At the DFT (r2SCAN) level, kotoite-type manganese orthoborate (remark: without scattering by spins) shows a r2SCAN-BTE κl ∥ a at 300 K of 3.82 W/m·K, a lattice thermal conductivity along the b axis at 300 K (BTE, r2SCAN) of 3.90 W/m·K, a lattice contribution to the c-axis thermal conductivity at 300 K from Boltzmann transport theory at the r2SCAN level of 3.48 W/m·K, a κL (avg., isotopically pure, 300 K, r2SCAN-BTE) of 3.85 W/m·K and a maximum directional lattice thermal conductivity at 300 K from the Boltzmann transport equation with r2SCAN of 3.90 W/m·K. At the r2SCAN+rVV10 level, Sr4GeAs4 (P-43n) shows a r2SCAN-BTE κl ∥ a at 300 K of 1.89 W/m·K, a lattice thermal conductivity along the b axis at 300 K (BTE, r2SCAN) of 1.89 W/m·K, a lattice contribution to the c-axis thermal conductivity at 300 K from Boltzmann transport theory at the r2SCAN level of 1.89 W/m·K, a phonon mean free path at which the normalized cumulative κL reaches 0.5 (BTE with r2SCAN, T = 300 K) of 73.2 nm, a κL (avg., isotopically pure, 300 K, r2SCAN-BTE) of 1.90 W/m·K and a r2SCAN BTE 4ph share of heat-carrying phonon scattering at T = 300 K of 2.8 %. According to DFT (r2SCAN), AgZnGaS3 (Cm) has a r2SCAN-BTE κl ∥ a at 300 K of 2.72 W/m·K, a lattice thermal conductivity along the b axis at 300 K (BTE, r2SCAN) of 3.73 W/m·K, a lattice contribution to the c-axis thermal conductivity at 300 K from Boltzmann transport theory at the r2SCAN level of 2.77 W/m·K, a phonon mean free path at which the normalized cumulative κL reaches 0.5 (BTE with r2SCAN, T = 300 K) of 94.4 nm, a κL (avg., isotopically pure, 300 K, r2SCAN-BTE) of 3.18 W/m·K and a r2SCAN BTE 4ph share of heat-carrying phonon scattering at T = 300 K of 27.0 %. At the r2SCAN+rVV10 level, MgCd2Se3 (Imm2) shows a r2SCAN-BTE κl ∥ a at 300 K of 5.58 W/m·K, a lattice thermal conductivity along the b axis at 300 K (BTE, r2SCAN) of 4.21 W/m·K, a lattice contribution to the c-axis thermal conductivity at 300 K from Boltzmann transport theory at the r2SCAN level of 4.92 W/m·K, a phonon mean free path at which the normalized cumulative κL reaches 0.5 (BTE with r2SCAN, T = 300 K) of 115.9 nm, a κL (avg., isotopically pure, 300 K, r2SCAN-BTE) of 5.00 W/m·K and a r2SCAN BTE 4ph share of heat-carrying phonon scattering at T = 300 K of 21.8 %.